Relaxed structures from a DFT study of a Si vacancy near the interface of pseudomorphic Ge on Si(001)

They can include metastable forms and reference structures, such as a clean host or a free molecule. Learned potentials proposed many of the starting structures, and made any amorphous part.

A periodic cell (Ge240Si239, charge -1, net moment 1 μB), relaxed in HSE06:
479
Lattice="12.174 12.174 0 -12.174 12.174 0 0 0 33.8162" pbc="T T T"
Ge -0.609 1.827 0.701
Ge 3.044 3.045 0.702
Ge -1.825 5.479 0.7
Ge 1.827 6.697 0.702
Ge -6.695 7.914 0.701
Ge 5.478 7.914 0.701
Ge -3.042 9.132 0.701
Ge 9.13 9.131 0.702
Ge 0.61 10.35 0.701
Ge -7.913 11.567 0.701
Ge 4.261 11.567 0.701
Ge -4.26 12.783 0.7
Ge 7.913 12.784 0.702
Ge -0.609 14.001 0.701
Ge 3.043 15.219 0.7
Ge -5.478 16.435 0.701
Ge 6.696 16.435 0.701
Ge -1.827 17.652 0.701
Ge 1.825 18.87 0.701
Ge 0.607 22.523 0.7
Ge -0.001 0.001 2.167
Ge -1.217 3.653 2.167
Ge 2.435 4.871 2.168
Ge -6.087 6.088 2.166
Ge 6.087 6.088 2.166
Ge -2.433 7.306 2.166
Ge 1.218 8.524 2.168
Ge -7.305 9.74 2.166
Ge 4.869 9.74 2.166
Ge -3.651 10.958 2.167
Ge 8.521 10.957 2.168
Ge 0.001 12.176 2.168
Ge -8.522 13.393 2.168
Ge 3.652 13.393 2.166
Ge -4.87 14.608 2.166
Ge 7.304 14.609 2.168
Ge -1.218 15.826 2.168
Ge 2.434 17.044 2.167
Ge -2.435 19.478 2.168
Ge 1.215 20.696 2.166
Ge -3.044 3.044 3.629
Ge 0.609 4.263 3.629
Ge 4.262 5.48 3.628
Ge -4.259 6.696 3.625
Ge -0.609 7.917 3.629
Ge -9.132 9.131 3.625
Ge 3.044 9.133 3.629
Ge 6.694 10.348 3.628
Ge -5.478 10.35 3.627
Ge -1.826 11.568 3.629
Ge 10.347 11.565 3.629
Ge -10.348 12.784 3.629
Ge 1.827 12.786 3.628
Ge -6.695 14.002 3.629
Ge 5.477 14 3.629
Ge -3.045 15.216 3.628
Ge 0.608 16.434 3.628
Ge 4.26 17.652 3.627
Ge -4.262 18.869 3.629
Ge -0.609 20.085 3.629
Ge 1.217 2.437 5.091
Ge -3.653 4.871 5.089
Ge 0 6.09 5.09
Ge 3.653 7.306 5.091
Ge -4.867 8.523 5.087
Ge 7.303 8.522 5.091
Ge -1.218 9.743 5.092
Ge -9.739 10.956 5.089
Ge 2.436 10.961 5.091
Ge -6.086 12.175 5.091
Ge 6.084 12.173 5.091
Ge -2.435 13.392 5.093
Ge 9.738 13.391 5.091
Ge 1.217 14.61 5.093
Ge -7.303 15.828 5.091
Ge 4.868 15.826 5.091
Ge -3.655 17.041 5.091
Ge -0.001 18.259 5.092
Ge 3.649 19.479 5.087
Ge -1.218 21.911 5.09
Ge -6.696 7.914 6.544
Ge -0.609 1.827 6.554
Ge 3.045 3.047 6.553
Ge -1.828 5.483 6.551
Ge 1.826 6.7 6.553
Ge 5.478 7.914 6.556
Ge -3.046 9.137 6.554
Ge 9.129 9.128 6.553
Ge 0.609 10.355 6.553
Ge -7.913 11.566 6.552
Ge 4.261 11.565 6.559
Ge -4.261 12.785 6.557
Ge 7.911 12.781 6.553
Ge -0.609 14.001 6.558
Ge 3.043 15.217 6.557
Ge -5.479 16.437 6.559
Ge 6.695 16.436 6.552
Ge -1.828 17.646 6.553
Ge 1.828 18.865 6.554
Ge 0.609 22.519 6.551
Ge -1.218 3.657 8.012
Ge 2.436 4.873 8.015
Ge 6.086 6.091 8.023
Ge -2.437 7.31 8.014
Ge 1.221 8.531 8.012
Ge -7.299 9.737 8.009
Ge 4.869 9.737 8.023
Ge -3.655 10.96 8.023
Ge 8.519 10.954 8.015
Ge -0.002 12.176 8.023
Ge -8.522 13.393 8.014
Ge 3.651 13.392 8.022
Ge -4.87 14.61 8.022
Ge 7.303 14.609 8.014
Ge -1.217 15.825 8.023
Ge 2.436 17.041 8.023
Ge 6.08 18.264 8.009
Ge -2.44 19.471 8.012
Ge 1.218 20.691 8.014
Ge 0 24.345 8.012
Ge -3.045 3.046 9.474
Ge 0.609 4.264 9.475
Ge 4.258 5.484 9.484
Ge -4.272 6.707 9.469
Ge -0.607 7.928 9.469
Ge -9.122 9.12 9.469
Ge 3.043 9.128 9.488
Ge 6.697 10.344 9.485
Ge -5.485 10.353 9.486
Ge -1.83 11.571 9.488
Ge 10.346 11.563 9.474
Ge -10.348 12.781 9.474
Ge 1.826 12.782 9.488
Ge -6.699 14 9.482
Ge 5.48 14.002 9.482
Ge -3.045 15.22 9.488
Ge 0.611 16.431 9.488
Ge 4.266 17.649 9.486
Ge -4.262 18.874 9.488
Ge -0.612 20.074 9.469
Ge 1.209 2.433 10.933
Ge -3.664 4.881 10.923
Ge 0.006 6.104 10.924
Ge -4.874 8.526 10.946
Ge -1.217 9.743 10.946
Ge -9.73 10.946 10.923
Ge 6.089 12.174 10.941
Ge 9.747 13.395 10.933
Ge -7.308 15.828 10.941
Ge -0.001 18.259 10.946
Ge 3.655 19.476 10.946
Ge -1.226 21.898 10.924
Ge 3.649 7.303 10.958
Ge 7.305 8.524 10.958
Ge 2.437 10.955 10.952
Ge -6.101 12.177 10.954
Ge -2.441 13.395 10.955
Ge 1.221 14.607 10.955
Ge 4.881 15.824 10.953
Ge -3.656 17.047 10.952
Ge -0.61 1.827 12.405
Ge 3.034 3.041 12.397
Ge -1.835 5.512 12.361
Ge 1.816 6.687 12.417
Ge -6.697 7.914 12.415
Ge 5.477 7.913 12.422
Ge -3.046 9.137 12.408
Ge 9.137 9.141 12.417
Ge 0.61 10.344 12.414
Ge -7.934 11.565 12.416
Ge 4.269 11.565 12.411
Ge -4.275 12.787 12.417
Ge 7.921 12.787 12.396
Ge -0.61 14.001 12.417
Ge 3.055 15.214 12.416
Ge -5.488 16.436 12.411
Ge 6.714 16.436 12.417
Ge -1.829 17.659 12.414
Ge 1.827 18.865 12.408
Ge 0.615 22.49 12.361
Ge -1.232 3.699 13.813
Ge 0.012 24.302 13.813
Ge 2.409 4.845 13.874
Ge -6.077 6.088 13.877
Ge 6.067 6.077 13.883
Ge -2.432 7.309 13.865
Ge 1.219 8.518 13.88
Ge -7.317 9.74 13.878
Ge 4.887 9.751 13.882
Ge -3.656 10.96 13.873
Ge 8.544 10.983 13.874
Ge 0.008 12.173 13.876
Ge -8.561 13.395 13.874
Ge 3.679 13.392 13.88
Ge -4.899 14.61 13.88
Ge 7.341 14.606 13.874
Ge -1.229 15.828 13.876
Ge 2.436 17.041 13.873
Ge -2.439 19.484 13.88
Ge 1.212 20.692 13.865
Ge -2.983 3.029 15.329
Ge 0.572 4.21 15.331
Ge 4.227 5.458 15.338
Ge -4.243 6.683 15.34
Ge -0.605 7.892 15.34
Ge 3.056 9.132 15.333
Ge -5.483 10.346 15.333
Ge 6.727 10.369 15.338
Ge -1.822 11.561 15.332
Ge 10.382 11.618 15.33
Ge -10.412 12.799 15.33
Ge 1.844 12.787 15.332
Ge -6.739 13.994 15.337
Ge 5.519 14.007 15.337
Ge -3.064 15.214 15.332
Ge 0.602 16.441 15.332
Ge 4.263 17.656 15.333
Ge -4.276 18.869 15.333
Ge -0.615 20.11 15.34
Ge 3.023 21.319 15.34
Ge 0.723 2.269 16.818
Ge -3.608 4.853 16.798
Ge -0.019 6.047 16.799
Ge 3.642 7.298 16.799
Ge -4.858 8.518 16.793
Ge 7.312 8.53 16.799
Ge -1.19 9.737 16.793
Ge -9.786 10.974 16.799
Ge 2.51 10.98 16.797
Ge -6.109 12.169 16.797
Ge 6.279 12.24 16.809
Ge -2.442 13.388 16.794
Ge 10.23 13.559 16.817
Ge 1.222 14.614 16.794
Ge -7.499 15.761 16.809
Ge 4.889 15.833 16.797
Ge -3.73 17.021 16.797
Ge -0.03 18.265 16.793
Ge 3.638 19.483 16.793
Ge -1.2 21.955 16.799
Si 2.744 2.944 18.183
Si 1.809 6.676 18.193
Si -6.697 7.914 18.194
Si 5.477 7.914 18.191
Si -3.017 9.101 18.199
Si 9.145 9.152 18.193
Si 0.654 10.357 18.189
Si -7.946 11.567 18.194
Si 4.376 11.607 18.184
Si -4.272 12.769 18.194
Si 8.21 12.883 18.182
Si -0.61 14.001 18.192
Si 3.052 15.233 18.193
Si -5.596 16.394 18.184
Si 6.727 16.434 18.194
Si -1.874 17.645 18.19
Si 1.797 18.901 18.199
Si -1.778 5.343 18.253
Si 0.559 22.659 18.254
Si -0.087 0.258 19.497
Si -1.132 3.398 19.497
Si 2.369 4.833 19.548
Si -6.076 6.086 19.541
Si 6.059 6.074 19.54
Si -2.408 7.244 19.531
Si 1.225 8.516 19.541
Si -7.317 9.742 19.541
Si 4.896 9.754 19.54
Si -3.647 10.938 19.541
Si 8.587 10.995 19.548
Si 0.013 12.175 19.54
Si -8.6 13.379 19.548
Si 3.685 13.405 19.54
Si -4.904 14.597 19.54
Si 7.381 14.622 19.548
Si -1.231 15.827 19.541
Si 2.428 17.064 19.541
Si -2.444 19.486 19.541
Si 1.189 20.758 19.531
Si -2.981 3.06 20.912
Si 0.551 4.236 20.91
Si 4.226 5.454 20.882
Si -4.247 6.69 20.901
Si -0.605 7.903 20.899
Si 3.056 9.136 20.889
Si -5.484 10.345 20.896
Si 6.729 10.373 20.882
Si -1.821 11.562 20.895
Si 10.405 11.591 20.91
Si -10.412 12.767 20.912
Si 1.846 12.785 20.89
Si -6.742 13.998 20.883
Si 5.524 14.004 20.882
Si -3.065 15.216 20.89
Si 0.603 16.44 20.895
Si 4.265 17.657 20.896
Si -4.274 18.866 20.889
Si -0.613 20.099 20.899
Si 3.028 21.311 20.9
Si 3.645 7.297 22.241
Si 7.311 8.531 22.241
Si -6.107 12.175 22.244
Si -2.441 13.391 22.246
Si 1.223 14.611 22.246
Si 4.889 15.826 22.243
Si 1.221 2.437 22.272
Si -3.638 4.869 22.264
Si -0.004 6.079 22.262
Si -4.867 8.519 22.252
Si -1.216 9.734 22.251
Si -9.754 10.959 22.264
Si 2.44 10.957 22.251
Si 6.1 12.179 22.255
Si 9.736 13.391 22.272
Si -7.318 15.823 22.256
Si -3.658 17.045 22.251
Si -0.001 18.268 22.251
Si 3.65 19.483 22.251
Si -1.214 21.922 22.263
Si -0.609 1.827 23.623
Si 3.04 3.043 23.626
Si -1.826 5.488 23.627
Si 1.824 6.697 23.611
Si -6.696 7.914 23.61
Si 5.478 7.914 23.593
Si -3.044 9.132 23.612
Si 9.132 9.13 23.611
Si 0.611 10.347 23.607
Si -7.921 11.562 23.614
Si 4.268 11.567 23.606
Si -4.273 12.785 23.6
Si 7.916 12.785 23.626
Si -0.609 14.001 23.601
Si 3.055 15.217 23.6
Si -5.485 16.435 23.606
Si 6.704 16.439 23.614
Si -1.828 17.655 23.607
Si 1.827 18.87 23.611
Si 0.608 22.514 23.627
Si 0 -0.001 24.977
Si -1.216 3.655 24.977
Si 2.437 4.875 24.974
Si -6.087 6.089 24.97
Si 6.087 6.092 24.961
Si -2.436 7.311 24.978
Si 1.22 8.524 24.969
Si -7.303 9.739 24.97
Si 4.871 9.737 24.961
Si -3.657 10.961 24.963
Si 8.52 10.953 24.974
Si -0.001 12.175 24.962
Si -8.52 13.39 24.975
Si 3.656 13.393 24.964
Si -4.872 14.61 24.964
Si 7.303 14.612 24.975
Si -1.216 15.827 24.962
Si 2.441 17.041 24.962
Si -2.437 19.478 24.969
Si 1.219 20.691 24.978
Si -3.043 3.047 26.332
Si 0.61 4.265 26.331
Si 4.263 5.484 26.326
Si -4.263 6.699 26.331
Si -0.607 7.918 26.329
Si -9.128 9.129 26.331
Si 3.046 9.134 26.324
Si -5.478 10.348 26.327
Si 6.694 10.344 26.326
Si -1.828 11.568 26.32
Si 10.347 11.563 26.331
Si -10.347 12.782 26.332
Si 1.827 12.785 26.32
Si -6.694 14 26.328
Si 5.477 14.003 26.328
Si -3.043 15.218 26.32
Si 0.612 16.434 26.32
Si 4.261 17.654 26.327
Si -4.263 18.869 26.325
Si -0.61 20.084 26.329
Si 1.219 2.437 27.686
Si -3.653 4.872 27.687
Si 0.001 6.091 27.687
Si 3.654 7.309 27.685
Si -4.869 8.524 27.688
Si 7.303 8.52 27.685
Si -1.217 9.745 27.683
Si -9.737 10.956 27.688
Si 2.437 10.96 27.681
Si -6.085 12.174 27.686
Si 6.086 12.173 27.682
Si -2.434 13.393 27.68
Si 9.739 13.391 27.686
Si 1.218 14.609 27.68
Si -7.302 15.829 27.682
Si 4.869 15.828 27.686
Si -3.653 17.042 27.681
Si 0.001 18.258 27.683
Si 3.653 19.478 27.688
Si -1.217 21.911 27.687
Si -0.608 1.827 29.042
Si 3.046 3.046 29.042
Si -1.825 5.481 29.044
Si 1.828 6.699 29.043
Si -6.695 7.914 29.045
Si 5.479 7.914 29.044
Si -3.042 9.133 29.043
Si 9.13 9.129 29.043
Si 0.61 10.352 29.039
Si -7.911 11.566 29.044
Si 4.261 11.567 29.041
Si -4.259 12.783 29.042
Si 7.912 12.782 29.041
Si -0.608 14.001 29.038
Si 3.042 15.219 29.041
Si -5.477 16.435 29.042
Si 6.695 16.437 29.044
Si -1.826 17.65 29.039
Si 1.825 18.87 29.043
Si 0.609 22.521 29.044
Si 0 0.001 30.4
Si -1.217 3.654 30.4
Si 2.436 4.872 30.399
Si -6.086 6.088 30.402
Si 6.088 6.087 30.4
Si -2.433 7.307 30.401
Si 1.218 8.525 30.399
Si -7.304 9.74 30.402
Si 4.87 9.741 30.4
Si -3.65 10.958 30.4
Si 8.521 10.957 30.399
Si 0.001 12.176 30.398
Si -8.52 13.393 30.399
Si 3.652 13.393 30.399
Si -4.869 14.609 30.399
Si 7.304 14.609 30.399
Si -1.217 15.826 30.398
Si 2.434 17.044 30.4
Si -2.435 19.477 30.399
Si 1.217 20.695 30.401
Si -3.043 3.044 31.758
Si 0.61 4.262 31.758
Si 4.262 5.479 31.759
Si -4.26 6.697 31.76
Si -0.607 7.915 31.759
Si -9.131 9.131 31.76
Si 3.044 9.133 31.758
Si -5.477 10.349 31.759
Si 6.696 10.349 31.759
Si -1.824 11.567 31.758
Si 10.348 11.566 31.758
Si -10.347 12.784 31.758
Si 1.827 12.785 31.758
Si -6.695 14.001 31.759
Si 5.478 14.001 31.758
Si -3.043 15.218 31.758
Si 0.608 16.436 31.758
Si 4.261 17.653 31.759
Si -4.26 18.87 31.758
Si -0.61 20.087 31.759
Si 1.218 2.436 33.112
Si -3.651 4.87 33.112
Si 0.002 6.088 33.111
Si 3.652 7.306 33.111
Si -4.869 8.523 33.112
Si 7.305 8.522 33.111
Si -1.216 9.741 33.112
Si -9.74 10.958 33.112
Si 2.435 10.959 33.111
Si -6.087 12.175 33.112
Si 6.087 12.175 33.112
Si -2.434 13.392 33.111
Si 9.739 13.392 33.112
Si 1.217 14.61 33.111
Si -7.304 15.827 33.112
Si 4.87 15.827 33.111
Si -3.652 17.043 33.111
Si -0.001 18.261 33.112
Si 3.652 19.479 33.112
Si -1.219 21.914 33.111
